Computed values

According to r2SCAN+rVV10, BaSrFe₂O₅ [C2] has a crystal density of 5.09 g/cc, an energy above the lowest-energy combination of other phases of 50 meV per atom and an atomisation energy per atom of 5.51 eV/atom. At the r²SCAN level, ZrCoGeO [P4/nmm] shows a formation energy per atom of -1.5 eV/atom. At the PBE level, GeTa₂O₆ [Cc] shows a crystal density of 7.48 g/cc, an energy above the lowest-energy combination of other phases of -4 meV per atom and an atomisation energy per atom of 6.78 eV/atom. At the PBEsol level, Sm2MgCu2 [P4/mbm] shows a f → unoccupied band transition energy within Hubbard-I of 5.2 eV. According to r2SCAN+U, Fe₂OF₄ [P2/m] has a maximum local magnetic moment of 3.94 μB, a Js of 0.00 T and an E(lowest non-FM order) − E(FM) of -211 meV per magnetic atom. At the PBE level, MnP₂O₆ (manganese(II) metaphosphate) [I4₁22] shows a crystal density of 1.30 g/cc, an energy above the lowest-energy combination of other phases of 40 meV per atom and an atomisation energy per atom of 5.25 eV/atom. Experimentally, MnP2O6 (amorphous) has a density of 2.92 g/cm³ (melt-quenched glass). According to r²SCAN, LuUO₄ [I4₁/amd] has a formation energy per atom of -3.7 eV/atom. According to r2SCAN+U, YCrF₆ [Fm-3m] has a magnetic moment per atom of 0.0 μ_B/atom.